DFT results

According to optB88-vdW, antifluorite Na2Te has a lowest Γ-point phonon frequency excluding acoustic modes (imaginary reported as negative) of 141.4 cm⁻¹.